{"compound": "monoclinic bismuth cadmium sulfide Bi2CdS4", "space_group": "C2/m, no. 12", "method": "optB86b-vdW", "calculated least direct gap [eV]": 1.41}